## V9Mn12InGa2 intermetallic (#139)
DFT (r2SCAN) results
volumetric mass density: 6.83 g/cm³
ΔE vs. competing phases: 15 meV/atom
cohesive energy (E_coh): 3.93 eV atom⁻¹
total DOS at the Fermi energy: 0.36 per eV per atom

## YC (Cc)
r²SCAN+rVV10 results
volumetric mass density: 4.90 g/cm³
ΔE vs. competing phases: 27 meV/atom
cohesive energy (E_coh): 6.48 eV atom⁻¹
total DOS at the Fermi energy: 0.30 per eV per atom

## cobalt palladium silicide (CoPd5Si3) (#38)
DFT (r2SCAN) results
volumetric mass density: 8.99 g/cm³
ΔE vs. competing phases: 78 meV/atom
cohesive energy (E_coh): 4.90 eV atom⁻¹
total DOS at the Fermi energy: 0.13 per eV per atom

## barium iron titanium nitride (Ba3FeTiN4) (#52)
DFT (r2SCAN) results
volumetric mass density: 5.73 g/cm³
ΔE vs. competing phases: 105 meV/atom
cohesive energy (E_coh): 4.80 eV atom⁻¹

## hexagonal barium cobaltite
r²SCAN+U results
volumetric mass density: 6.13 g/cm³
ΔE vs. competing phases: -28 meV/atom
lab value: density = 6.1 g/cm³ (BaNiO3 type)

## titanium iridium oxide (TiIr2O7) (#52)
r²SCAN+rVV10 results
volumetric mass density: 8.63 g/cm³
ΔE vs. competing phases: 78 meV/atom
cohesive energy (E_coh): 5.54 eV atom⁻¹
total DOS at the Fermi energy: 0.18 per eV per atom

## strontium zinc oxide (SrZnO) (#12)
DFT (r2SCAN) results
volumetric mass density: 5.71 g/cm³
ΔE vs. competing phases: 40 meV/atom
cohesive energy (E_coh): 3.99 eV atom⁻¹
total DOS at the Fermi energy: 0.09 per eV per atom

## Cu3SF (#19)
r²SCAN+rVV10 results
volumetric mass density: 6.04 g/cm³
ΔE vs. competing phases: 69 meV/atom
cohesive energy (E_coh): 3.89 eV atom⁻¹

## CaCdSe2 (P2/m)
DFT (r2SCAN) results
volumetric mass density: 4.71 g/cm³
ΔE vs. competing phases: 107 meV/atom
cohesive energy (E_coh): 3.49 eV atom⁻¹

## SrMg2Ge (Cmcm)
DFT (r2SCAN) results
volumetric mass density: 3.41 g/cm³
ΔE vs. competing phases: 81 meV/atom
cohesive energy (E_coh): 2.67 eV atom⁻¹
total DOS at the Fermi energy: 0.16 per eV per atom

## Sr3WCr2MnCu2 (#164)
DFT (r2SCAN) results
volumetric mass density: 5.02 g/cm³
ΔE vs. competing phases: 76 meV/atom
cohesive energy (E_coh): 3.45 eV atom⁻¹
total DOS at the Fermi energy: 0.42 per eV per atom

## LiMgGaAlPbBi (#2)
DFT (r2SCAN) results
volumetric mass density: 6.11 g/cm³
ΔE vs. competing phases: 74 meV/atom
cohesive energy (E_coh): 2.67 eV atom⁻¹
total DOS at the Fermi energy: 0.20 per eV per atom

## strontium copper tungsten oxide (Sr3Cu2WO9) (#164)
r²SCAN+U results
volumetric mass density: 6.70 g/cm³
ΔE vs. competing phases: 53 meV/atom

## gallium silicide (GaSi) (#2)
DFT (r2SCAN) results
volumetric mass density: 4.02 g/cm³
ΔE vs. competing phases: 61 meV/atom
cohesive energy (E_coh): 3.69 eV atom⁻¹
total DOS at the Fermi energy: 0.15 per eV per atom

## strontium silver oxide (Sr2Ag2O3) (#139)
DFT (r2SCAN) results
volumetric mass density: 5.71 g/cm³
ΔE vs. competing phases: 258 meV/atom
cohesive energy (E_coh): 4.10 eV atom⁻¹

## copper cobalt oxide (CuCo3O4) (#115)
r²SCAN+U results
volumetric mass density: 5.46 g/cm³
ΔE vs. competing phases: 38 meV/atom

## cobalt hafnium tin oxide (CoHfSnO6) (#18)
r²SCAN+U+rVV10 results
volumetric mass density: 7.61 g/cm³
ΔE vs. competing phases: 113 meV/atom

## ZnNiSb2O5 (#1)
r²SCAN+U+rVV10 results
volumetric mass density: 5.70 g/cm³
ΔE vs. competing phases: 105 meV/atom

## lead oxide (Pb5O4) (#57)
r²SCAN+rVV10 results
volumetric mass density: 9.87 g/cm³
ΔE vs. competing phases: 18 meV/atom
cohesive energy (E_coh): 4.10 eV atom⁻¹
total DOS at the Fermi energy: 0.07 per eV per atom

## Rb3SmSb2 (Cmce)
r²SCAN+rVV10 results
volumetric mass density: 3.99 g/cm³
ΔE vs. competing phases: 80 meV/atom

## zirconium vanadium oxide (ZrV2O4) (#91)
r²SCAN+U results
volumetric mass density: 5.25 g/cm³
ΔE vs. competing phases: 102 meV/atom

## LaRu2As2 (I4/mmm)
DFT (r2SCAN) results
volumetric mass density: 8.55 g/cm³
ΔE vs. competing phases: 8 meV/atom
cohesive energy (E_coh): 5.32 eV atom⁻¹
total DOS at the Fermi energy: 0.47 per eV per atom

## CoWO3(CO3) (#14)
r²SCAN+U results
volumetric mass density: 6.08 g/cm³
ΔE vs. competing phases: 40 meV/atom

## Zn2AsN3 (Cmc21)
DFT (r2SCAN) results
volumetric mass density: 5.97 g/cm³
ΔE vs. competing phases: 3 meV/atom
cohesive energy (E_coh): 3.46 eV atom⁻¹

## NiSb2Te5 (#1)
r²SCAN+rVV10 results
volumetric mass density: 6.49 g/cm³
ΔE vs. competing phases: 25 meV/atom
cohesive energy (E_coh): 3.02 eV atom⁻¹
total DOS at the Fermi energy: 0.26 per eV per atom

## MgZr3O4N2 (#1)
DFT (r2SCAN) results
volumetric mass density: 5.23 g/cm³
ΔE vs. competing phases: 105 meV/atom
cohesive energy (E_coh): 6.79 eV atom⁻¹

## MgBeTe2 (Pna21)
DFT (r2SCAN) results
volumetric mass density: 4.31 g/cm³
ΔE vs. competing phases: 37 meV/atom
cohesive energy (E_coh): 3.24 eV atom⁻¹

## Li22Co11O20F4 (#5)
r²SCAN+U results
volumetric mass density: 3.89 g/cm³
ΔE vs. competing phases: 69 meV/atom

## Ba2GaF7 (C2/c), no spin
r²SCAN+U results
volumetric mass density: 5.01 g/cm³

## copper indium telluride (CuIn3Te5) (#156)
r²SCAN+rVV10 results
volumetric mass density: 5.97 g/cm³
ΔE vs. competing phases: 33 meV/atom
cohesive energy (E_coh): 3.09 eV atom⁻¹
total DOS at the Fermi energy: 0.16 per eV per atom
lab value: CuIn3Te5 (sphalerite, F-43m): density = 5.94 g/cm³ (experimental, not X-ray)

## manganese gallium boride (MnGaB) (#59)
DFT (r2SCAN) results
volumetric mass density: 6.44 g/cm³
ΔE vs. competing phases: 56 meV/atom
cohesive energy (E_coh): 4.34 eV atom⁻¹
total DOS at the Fermi energy: 0.34 per eV per atom

## SiO(NO3)2 (#69)
r²SCAN+rVV10 results
volumetric mass density: 1.90 g/cm³
ΔE vs. competing phases: 205 meV/atom
cohesive energy (E_coh): 4.29 eV atom⁻¹